| formula | symmetry | system | method | remark | result |
|---|---|---|---|---|---|
| trigonal Ru2Co | P-3m1 | - | PBEsol | - | electronic DOS in a window of about ±0.2 eV centered on the Fermi energy 1.354 states/eV per atom; ⟨v_F⟩ 3.942 10⁵ m/s; spin polarization near E_F -0.18 %; highest spin moment of any atom 0.885 μ_B |
| tetragonal BaCu2Sb2(100) surface | P4/nmm | 4.6 Å thick layer | HISS | - | electronic DOS in a window of about ±0.2 eV centered on the Fermi energy 0.320 states/eV per atom |
| Mg3La4Sc | P4/mmm | (110) surface, 13.7 Å film | PBEsol | - | electronic DOS in a window of about ±0.2 eV centered on the Fermi energy 1.374 states/eV per atom |
| monoclinic LaYFe2CGe2 | Cm | - | vdW-DF3-opt2 | - | electronic DOS in a window of about ±0.2 eV centered on the Fermi energy 0.546 states/eV per atom |
| tetragonal MoRu2Ni2 | I4mm | - | HSE06 | - | electronic DOS in a window of about ±0.2 eV centered on the Fermi energy 0.815 states/eV per atom |
| cubic CuPtSb | F-43m | - | HSEsol | - | electronic DOS in a window of about ±0.2 eV centered on the Fermi energy 0.366 states/eV per atom; ⟨v_F⟩ 11.19 10⁵ m/s |
| orthorhombic Co3Pt3Ni2(100) surface | Immm | 7.3 Å thick layer | r2SCAN | - | electronic DOS in a window of about ±0.2 eV centered on the Fermi energy 0.975 states/eV per atom; spin polarization near E_F -65.57 %; highest spin moment of any atom 2.212 μ_B |
| monoclinic Y2Hf2N3(010) surface | C2/m | 5.0 Å thick layer | PBEsol | - | electronic DOS in a window of about ±0.2 eV centered on the Fermi energy 0.628 states/eV per atom |
| RuIr | Pmma | - | HISS | - | electronic DOS in a window of about ±0.2 eV centered on the Fermi energy 0.686 states/eV per atom; ⟨v_F⟩ 6.382 10⁵ m/s |
| AlB2-type VB2 | P6/mmm | (10-11) surface, 7.8 Å film | r2SCAN | - | electronic DOS in a window of about ±0.2 eV centered on the Fermi energy 0.332 states/eV per atom |
| rhombohedral FeCo2Ni | R3m | - | BLYP | - | electronic DOS in a window of about ±0.2 eV centered on the Fermi energy 0.950 states/eV per atom; ⟨v_F⟩ 2.968 10⁵ m/s; spin polarization near E_F -63.18 %; highest spin moment of any atom 2.492 μ_B |
| monoclinic La2NiAgZn(001) surface | P21/m | 6.9 Å thick layer | SG4 | - | electronic DOS in a window of about ±0.2 eV centered on the Fermi energy 0.905 states/eV per atom |
| ordered InP0.4Sb0.6 | - | (010) slab, ~9 Å thick, indexed on the ordered crystal's axes, outermost In replaced by Al | PBEsol | - | electronic DOS in a window of about ±0.2 eV centered on the Fermi energy 0.492 states/eV per atom |
| tetragonal WPd3Cu2 | P4/mmm | - | r²SCAN+SOC | - | electronic DOS in a window of about ±0.2 eV centered on the Fermi energy 0.531 states/eV per atom |
| tetragonal Rh3Ni4(001) surface | I4/mmm | 12.2 Å thick layer | PBEsol | - | electronic DOS in a window of about ±0.2 eV centered on the Fermi energy 1.776 states/eV per atom; spin polarization near E_F -28.21 %; highest spin moment of any atom 0.747 μ_B |
| RuRhZnSn | F-43m | (110) surface, 6.5 Å film | HISS+SOC | - | electronic DOS in a window of about ±0.2 eV centered on the Fermi energy 0.335 states/eV per atom |
| PtPd2Al | I4/mcm | (101) surface, 8.9 Å film | LDA | - | electronic DOS in a window of about ±0.2 eV centered on the Fermi energy 0.608 states/eV per atom |
| monoclinic NiTa2Se6 | C2/m | isolated sheet, 1-layer-thick film | PBEsol | - | electronic DOS in a window of about ±0.2 eV centered on the Fermi energy 0.218 states/eV per atom |
| cubic Ir3Rh(111) surface | Pm-3m | 4.4 Å thick layer | PBEsol | doubtful | electronic DOS in a window of about ±0.2 eV centered on the Fermi energy 1.330 states/eV per atom |
| tetragonal AuCu4 | I4/m | - | HISS | - | electronic DOS in a window of about ±0.2 eV centered on the Fermi energy 0.211 states/eV per atom |
| tetragonal MgTi4Rh5(110) surface | P4/mmm | 4.4 Å thick layer | r²SCAN+SOC | - | electronic DOS in a window of about ±0.2 eV centered on the Fermi energy 0.681 states/eV per atom |
| tetragonal RuPt4Pd(110) surface | P4/mmm | 7.7 Å thick layer | MS-B86bl | - | electronic DOS in a window of about ±0.2 eV centered on the Fermi energy 1.397 states/eV per atom |
| hexagonal BaAu3Bi3(0001) surface | P63/m | 4.8 Å thick layer | HSE06 | doubtful | electronic DOS in a window of about ±0.2 eV centered on the Fermi energy 0.434 states/eV per atom |
| cubic Ca2Rh6B(111) surface | Fm-3m | 9.3 Å thick layer | PBEsol | - | electronic DOS in a window of about ±0.2 eV centered on the Fermi energy 0.739 states/eV per atom |